Simulation summary

| Compound | Case | Method | Remark | Result |
|---|---|---|---|---|
| amorphous ternary oxide containing indium and zinc in a mole ratio of 1 to 3 | H atom (neighbours Zn at 1.72 Å (which has 4 O), Zn at 2.02 Å (4 O), Zn at 2.02 Å (4 O); nearest O at 2.13 and 2.39 Å) with the most spin in its sphere at interstitial H (charge 0; as H on metal; nearest metals Zn at 1.7 Å, Zn at 2.0 Å, Zn at 2.0 Å, Zn at 2.7 Å and Zn at 3.1 Å) | LAK on r2SCAN geometries | a learned potential made the glass; the structure isn't a minimum in HSE06; this form is never the stable one in HSE06 | integrated s spin density within the atom's PAW sphere 0.182 electrons |
| amorphous 2:1:3 indium-gallium-zinc oxide | O atom (neighbours Ga at 1.81 Å (which has 4 O), Zn at 2.03 Å (4 O), In at 2.13 Å (4 O), Zn at 2.37 Å (4 O); 3.45 Å from the defect) at an O vacancy (charge +1; the missing O was bonded to 2 In and 1 Zn; nearest metals In at 2.1 Å, In at 2.3 Å, Zn at 2.3 Å, In at 3.0 Å and In at 3.2 Å) | HSE06 on r2SCAN geometries | a learned potential made the glass; this form is never the stable one in HSE06 | integrated s spin density within the atom's PAW sphere 0.006 electrons; p-electron spin moment of the atom within its PAW sphere 0.045 electrons |
| reduced-density amorphous InGaZnO4 (ρ = 5.24 g cm⁻³) | Zn atom (neighbours O at 1.88, 1.88 and 2.07 Å; H at 1.64 Å; nearest metal Zn at 2.78 Å; 1.64 Å from the defect) at an O vacancy holding two H (charge +1; as two H on metals; the missing O was bonded to 2 Ga and 2 Zn; nearest metals Ga at 1.8 Å, Zn at 2.1 Å, Ga at 2.7 Å, Zn at 3.0 Å and Zn at 3.6 Å) | DFT-r2SCAN | a learned potential made the glass; the structure isn't a minimum in HSE06; this form is never the stable one in HSE06 | integrated s spin density within the atom's PAW sphere -0.010 electrons; p-electron spin moment of the atom within its PAW sphere 0.030 electrons; d contribution to the atomic spin moment inside the PAW sphere 0.096 electrons |
| amorphous 1:3:2 indium-gallium-zinc oxide | O atom (neighbours Ga at 1.86 Å (which has 3 O), Ga at 1.88 Å (4 O), Zn at 1.96 Å (4 O); 2.74 Å from the defect) at an O vacancy holding one H (charge 0; as H on metal; the missing O was bonded to 1 Ga and 3 Zn; nearest metals Zn at 1.4 Å, Ga at 1.8 Å, Ga at 3.2 Å, Zn at 3.4 Å and Ga at 3.6 Å) | HSE06 on r2SCAN geometries | a learned potential made the glass; this form is never the stable one in HSE06 | integrated s spin density within the atom's PAW sphere 0.006 electrons; p-electron spin moment of the atom within its PAW sphere 0.049 electrons |
| amorphous ternary oxide containing gallium and zinc in a mole ratio of 5 to 1 | Ga atom (neighbours O at 1.82, 1.83 and 1.89 Å; nearest metal Ga at 2.66 Å; 4.67 Å from the defect) with the most spin in its sphere at an O vacancy holding one H (charge 0; as H on metal; the missing O was bonded to 2 Ga and 2 Zn; nearest metals Zn at 1.8 Å, Ga at 1.9 Å, Zn at 2.2 Å, Ga at 2.3 Å and Ga at 3.2 Å) | HSE06 on r2SCAN geometries | a learned potential made the glass; this form is never the stable one in HSE06 | integrated s spin density within the atom's PAW sphere 0.085 electrons; p-electron spin moment of the atom within its PAW sphere 0.108 electrons; d contribution to the atomic spin moment inside the PAW sphere 0.019 electrons |
| amorphous 1:2:1 indium-gallium-zinc oxide | O atom (neighbours Ga at 1.82 Å (which has 3 O), Ga at 1.91 Å (5 O), Zn at 1.94 Å (4 O); 3.12 Å from the defect) at an O vacancy (charge +1; the missing O was bonded to 1 In, 1 Ga and 1 Zn; nearest metals Ga at 1.9 Å, Zn at 2.3 Å, In at 2.5 Å, Ga at 3.2 Å and Zn at 3.2 Å) | LAK on r2SCAN geometries | a learned potential made the glass; this form is never the stable one in HSE06 | integrated s spin density within the atom's PAW sphere 0.007 electrons; p-electron spin moment of the atom within its PAW sphere 0.043 electrons |
| amorphous Ga2O3 | Ga atom (neighbours O at 1.85, 1.87, 1.89, 1.97 and 2.12 Å; nearest metal Ga at 3.00 Å; 4.21 Å from the defect) at an O vacancy holding one H (charge 0; as H on metal; the missing O was bonded to 2 Ga; nearest metals Ga at 1.2 Å, Ga at 2.2 Å, Ga at 3.2 Å, Ga at 3.5 Å and Ga at 3.5 Å) | LAK on r2SCAN geometries | a learned potential made the glass; this form is never the stable one in HSE06 | integrated s spin density within the atom's PAW sphere 0.001 electrons; p-electron spin moment of the atom within its PAW sphere 0.001 electrons; d contribution to the atomic spin moment inside the PAW sphere 0.001 electrons |
| amorphous In-Zn oxide (In:Zn = 1:1) | Zn atom (neighbours O at 1.84, 1.89 and 2.01 Å; nearest metal Zn at 2.82 Å; 2.4 Å from the defect) at an O vacancy (charge +1; the missing O was bonded to 1 In and 3 Zn; nearest metals In at 1.7 Å, Zn at 2.2 Å, Zn at 2.4 Å, Zn at 2.9 Å and Zn at 3.3 Å) | DFT-r2SCAN | a learned potential made the glass; it may ionize in a larger cell; this form is never the stable one in HSE06 | integrated s spin density within the atom's PAW sphere 0.002 electrons; p-electron spin moment of the atom within its PAW sphere 0.014 electrons; d contribution to the atomic spin moment inside the PAW sphere 0.017 electrons |
| amorphous 1:1:4 indium-gallium-zinc oxide | Ga atom (neighbours O at 1.87, 1.89, 1.91 and 1.94 Å; nearest metal Zn at 3.16 Å; 1.93 Å from the defect) at an O vacancy (charge +1; the missing O was bonded to 2 Ga and 2 Zn; nearest metals Ga at 1.8 Å, Ga at 1.9 Å, Zn at 2.5 Å, Zn at 2.7 Å and Zn at 3.3 Å) | HSE06 on r2SCAN geometries | a learned potential made the glass; it may ionize in a larger cell; this form is never the stable one in HSE06 | integrated s spin density within the atom's PAW sphere 0.009 electrons; p-electron spin moment of the atom within its PAW sphere 0.008 electrons; d contribution to the atomic spin moment inside the PAW sphere 0.004 electrons |
| amorphous 4:2:3 indium-gallium-zinc oxide | H atom (neighbours Zn at 1.80 Å (which has 4 O), In at 2.04 Å (5 O); nearest O at 2.31 and 2.46 Å) at interstitial H (charge 0; as H on metal; nearest metals Zn at 1.8 Å, In at 2.0 Å, Zn at 3.1 Å, In at 3.1 Å and Zn at 3.1 Å) | HSE06 on r2SCAN geometries | a learned potential made the glass; the structure isn't a minimum in HSE06; this form is never the stable one in HSE06 | integrated s spin density within the atom's PAW sphere 0.182 electrons |
| amorphous 2:1:2 indium-gallium-zinc oxide | In atom (neighbours O at 2.04, 2.21, 2.23, 2.30 and 2.35 Å; H at 1.93 Å; nearest metal Ga at 3.00 Å; 1.93 Å from the defect) at an O vacancy holding one H (charge 0; as H on metal; the missing O was bonded to 3 In and 1 Ga; nearest metals Ga at 1.8 Å, In at 2.4 Å, In at 2.5 Å, In at 2.6 Å and Ga at 3.4 Å) | LAK on r2SCAN geometries | a learned potential made the glass; it may ionize in a larger cell; this form is never the stable one in HSE06 | integrated s spin density within the atom's PAW sphere 0.003 electrons; p-electron spin moment of the atom within its PAW sphere 0.006 electrons; d contribution to the atomic spin moment inside the PAW sphere 0.002 electrons |
| amorphous In-Ga-Zn oxide (In:Ga:Zn = 1:1:2) | Zn atom (neighbours O at 1.89, 1.89 and 1.98 Å; nearest metal Zn at 2.65 Å; 4.63 Å from the defect) at an O vacancy holding one H (charge 0; as H on metal; the missing O was bonded to 1 In, 1 Ga and 2 Zn; nearest metals Zn at 1.9 Å, Ga at 2.0 Å, In at 2.1 Å, Zn at 2.3 Å and Zn at 3.4 Å) | HSE06 on r2SCAN geometries | a learned potential made the glass; it may ionize in a larger cell; this form is never the stable one in HSE06 | integrated s spin density within the atom's PAW sphere 0.019 electrons; p-electron spin moment of the atom within its PAW sphere 0.028 electrons; d contribution to the atomic spin moment inside the PAW sphere 0.011 electrons |
| amorphous ternary oxide containing gallium and zinc in a mole ratio of 1 to 1 | Zn atom (neighbours O at 1.93, 1.99, 2.01, 2.15 and 2.17 Å; nearest metal Zn at 2.76 Å; 2.98 Å from the defect) at an O vacancy holding one H (charge 0; as H on metal; the missing O was bonded to 3 Ga; nearest metals Ga at 1.8 Å, Ga at 1.9 Å, Ga at 2.3 Å, Zn at 3.1 Å and Zn at 3.2 Å) | HSE06 on r2SCAN geometries | a learned potential made the glass; this form is never the stable one in HSE06 | integrated s spin density within the atom's PAW sphere 0.002 electrons; p-electron spin moment of the atom within its PAW sphere 0.003 electrons; d contribution to the atomic spin moment inside the PAW sphere 0.002 electrons |
| amorphous 2:3:1 indium-gallium-zinc oxide | O atom (neighbours Zn at 1.98 Å (which has 4 O), In at 2.01 Å (3 O), In at 2.11 Å (5 O); 3.01 Å from the defect) at an O vacancy (charge +1; the missing O was bonded to 3 In; nearest metals In at 1.7 Å, In at 2.2 Å, In at 2.3 Å, Ga at 3.1 Å and Zn at 3.4 Å) | DFT-r2SCAN | a learned potential made the glass; this form is never the stable one in HSE06 | integrated s spin density within the atom's PAW sphere 0.005 electrons; p-electron spin moment of the atom within its PAW sphere 0.041 electrons |
| amorphous 2:1:1 indium-gallium-zinc oxide | O atom (neighbours Zn at 1.99 Å (which has 4 O), In at 2.13 Å (4 O), In at 2.26 Å (6 O), In at 2.38 Å (5 O); 2.69 Å from the defect) at interstitial H (charge 0; as H on metal; nearest metals In at 1.9 Å, Ga at 2.5 Å, In at 3.0 Å, Zn at 3.2 Å and In at 3.3 Å) | LAK on r2SCAN geometries | a learned potential made the glass; the structure isn't a minimum in HSE06; this form is never the stable one in HSE06 | integrated s spin density within the atom's PAW sphere 0.003 electrons; p-electron spin moment of the atom within its PAW sphere 0.146 electrons |
| amorphous In-Ga-Zn oxide (In:Ga:Zn = 3:1:2) | In atom (neighbours O at 2.08, 2.09, 2.12, 2.19 and 2.33 Å; nearest metal Ga at 3.15 Å; 2.22 Å from the defect) at an O vacancy (charge +1; the missing O was bonded to 4 In; nearest metals In at 1.9 Å, In at 2.2 Å, In at 2.3 Å, In at 2.4 Å and Ga at 3.4 Å) | LAK on r2SCAN geometries | a learned potential made the glass; it may ionize in a larger cell | integrated s spin density within the atom's PAW sphere 0.002 electrons; p-electron spin moment of the atom within its PAW sphere -0.001 electrons; d contribution to the atomic spin moment inside the PAW sphere 0.002 electrons |
| amorphous 1:3:6 indium-gallium-zinc oxide | In atom (neighbours O at 2.09, 2.10, 2.11, 2.24, 2.30 and 2.31 Å; nearest metal Zn at 2.98 Å; 4.73 Å from the defect) at an O vacancy (charge +1; the missing O was bonded to 4 Zn; nearest metals Zn at 1.8 Å, Zn at 2.1 Å, Zn at 2.7 Å, Zn at 2.8 Å and Ga at 3.5 Å) | HSE06 on r2SCAN geometries | a learned potential made the glass; this form is never the stable one in HSE06 | integrated s spin density within the atom's PAW sphere 0.002 electrons; p-electron spin moment of the atom within its PAW sphere 0.000 electrons; d contribution to the atomic spin moment inside the PAW sphere 0.000 electrons |
| amorphous Ga-Zn oxide (Ga:Zn = 1:5) | H atom (neighbours Zn at 1.68 Å (which has 3 O), Zn at 1.75 Å (3 O); nearest O at 2.90 and 2.93 Å) at an O vacancy holding one H (charge 0; as H on metal; the missing O was bonded to 1 Ga and 2 Zn; nearest metals Zn at 1.8 Å, Zn at 2.1 Å, Zn at 2.7 Å, Zn at 2.8 Å and Ga at 2.8 Å) | LAK on r2SCAN geometries | a learned potential made the glass; the structure isn't a minimum in HSE06; this form is never the stable one in HSE06 | integrated s spin density within the atom's PAW sphere 0.001 electrons |
| amorphous ternary oxide containing gallium and zinc in a mole ratio of 1 to 2 | Zn atom (neighbours O at 2.00, 2.00, 2.02 and 2.36 Å; nearest metal Zn at 2.73 Å; 2.25 Å from the defect) with the most spin in its sphere at an O vacancy (charge +1; the missing O was bonded to 4 Zn; nearest metals Zn at 1.8 Å, Zn at 2.2 Å, Zn at 2.2 Å, Zn at 2.5 Å and Zn at 3.3 Å) | LAK on r2SCAN geometries | a learned potential made the glass; it may ionize in a larger cell; this form is never the stable one in HSE06 | integrated s spin density within the atom's PAW sphere 0.044 electrons; p-electron spin moment of the atom within its PAW sphere 0.025 electrons; d contribution to the atomic spin moment inside the PAW sphere 0.011 electrons |
| amorphous 5:1:6 indium-gallium-zinc oxide | O atom (neighbours Zn at 1.97 Å (which has 4 O), In at 2.08 Å (6 O), In at 2.08 Å (5 O); 2.38 Å from the defect) at interstitial H (charge 0; as H on metal; nearest metals Zn at 1.7 Å, Zn at 1.7 Å, In at 3.0 Å, Ga at 3.3 Å and Zn at 3.7 Å) | LAK on r2SCAN geometries | a learned potential made the glass; the structure isn't a minimum in HSE06; this form is never the stable one in HSE06 | integrated s spin density within the atom's PAW sphere 0.005 electrons; p-electron spin moment of the atom within its PAW sphere 0.113 electrons |
| amorphous In-Ga-Zn oxide (In:Ga:Zn = 4:1:1) | O atom (neighbours Ga at 1.79 Å (which has 3 O), Zn at 1.90 Å (4 O), In at 2.08 Å (6 O); 3.0 Å from the defect) at an O vacancy (charge +1; the missing O was bonded to 1 In, 1 Ga and 2 Zn; nearest metals Ga at 1.8 Å, In at 2.3 Å, Zn at 2.3 Å, Zn at 2.5 Å and Zn at 3.4 Å) | LAK on r2SCAN geometries | a learned potential made the glass; it may ionize in a larger cell; this form is never the stable one in HSE06 | integrated s spin density within the atom's PAW sphere 0.006 electrons; p-electron spin moment of the atom within its PAW sphere 0.047 electrons |
| amorphous ternary oxide containing gallium and zinc in a mole ratio of 2 to 1 | O atom (neighbours Ga at 1.80 Å (which has 3 O), Zn at 1.98 Å (5 O), Zn at 1.98 Å (5 O); 2.04 Å from the defect) at an O vacancy holding one H (charge 0; as H on metal; the missing O was bonded to 2 Ga and 1 Zn; nearest metals Ga at 1.6 Å, Ga at 1.8 Å, Zn at 2.1 Å, Ga at 3.2 Å and Ga at 3.3 Å) | LAK on r2SCAN geometries | a learned potential made the glass; this form is never the stable one in HSE06 | integrated s spin density within the atom's PAW sphere 0.003 electrons; p-electron spin moment of the atom within its PAW sphere 0.069 electrons |
| amorphous In-Zn oxide (In:Zn = 5:1) | H atom (neighbours Zn at 1.85 Å (which has 4 O); nearest O at 2.18 and 2.38 Å) with the most spin in its sphere at interstitial H (charge 0; as H on metal; nearest metals Zn at 1.9 Å, Zn at 2.8 Å, Zn at 3.0 Å, In at 3.0 Å and In at 3.1 Å) | DFT-r2SCAN | a learned potential made the glass; this form is never the stable one in HSE06 | integrated s spin density within the atom's PAW sphere 0.291 electrons |
| amorphous ternary oxide containing indium and zinc in a mole ratio of 1 to 2 | In atom (neighbours O at 2.12, 2.14, 2.18, 2.23, 2.31 and 2.32 Å; nearest metal Zn at 3.00 Å; 4.84 Å from the defect) at an O vacancy (charge +1; the missing O was bonded to 2 In and 2 Zn; nearest metals In at 2.0 Å, Zn at 2.3 Å, Zn at 2.5 Å, In at 2.7 Å and Zn at 3.2 Å) | LAK on r2SCAN geometries | a learned potential made the glass; it may ionize in a larger cell; this form is never the stable one in HSE06 | integrated s spin density within the atom's PAW sphere 0.002 electrons; p-electron spin moment of the atom within its PAW sphere 0.000 electrons; d contribution to the atomic spin moment inside the PAW sphere 0.001 electrons |